Calculated properties

When a defect pair of a substitutional C impurity and a substitutional Au impurity in Si (overall spin moment 1 μB when the defect charge is 0, 2 μB when it is -1) is calculated with DD-r2SCAN (remark: the spin is unsure; such barriers missed their lab check, and real ones can be far lower), the classical barrier to electron trapping by the defect in charge state 0, from configuration-coordinate curves is 0.47 eV, the Marcus barrier for electron capture in charge state 0 is 0.52 eV and the ΔE$_{b}$ for h⁺ capture (Marcus), initial charge state -1 is 0.52 eV.